Calculated properties

crystal	space group	case	functional	remark	result
Al4GaN4As	I-4m2	+3% uniaxial strain along [001], other dimensions held	r²SCAN	-	mean NN distance 1.988 angstrom; shortest As–neighbor distance in the first coordination shell 2.386 angstrom; d_max from As to its first coordination shell 2.386 angstrom
WSbBi	I4/mmm	+1.6% uniaxial strain along [001], other dimensions held	r2SCAN+rVV10	-	mean NN distance 2.881 angstrom; shortest Sb–neighbor distance in the first coordination shell 2.945 angstrom; d_max from Sb to its first coordination shell 3.241 angstrom
W3Co2Cu3	P-62m	on the lattice of Ti3Co2Cu3	r²SCAN	-	mean NN distance 2.494 angstrom; average distance from the W site to its 12 nearest neighbors 2.658 angstrom
VAu2	P6/mmm	on the lattice of NbAu2	PBEsol	-	mean NN distance 2.698 angstrom; average distance from the V site to its 14 nearest neighbors 2.969 angstrom
Na2ZrSeO6	R-3	+2% biaxial strain in the (0001) plane, other dimensions held	HSE06	-	mean NN distance 1.967 angstrom; shortest Zr–neighbor distance in the first coordination shell 2.085 angstrom; d_max from Zr to its first coordination shell 2.085 angstrom
BaSeF6	C2	on the lattice of BaSF6	PBEsol	-	mean NN distance 2.023 angstrom; average distance from the Se site to its 4 nearest neighbors 1.852 angstrom
KNaTa2O6	Amm2	+4.5% biaxial strain in the (001) plane, other dimensions held	PBEsol	doubtful	mean NN distance 2.116 angstrom; shortest K–neighbor distance in the first coordination shell 2.761 angstrom
Hf4Pd4BiSb3	Fmm2	on the lattice of Hf4Ni4BiSb3	r2SCAN+D3(BJ)	-	mean NN distance 2.681 angstrom; average distance from the Pd site to its 9 nearest neighbors 2.774 angstrom